formula, symmetry, functional, remark, energy relative to the composition-weighted average of CPb3 and CSn3 in their Pmmn forms [meV atom⁻¹]
CSn2Pb, Pmn21, rev-vdW-DF2, doubtful: it includes the strain energy of another functional's geometry, -24.69
CSnPb2, Pmn21, OFR2, doubtful: it includes the strain energy of another functional's geometry, 35.71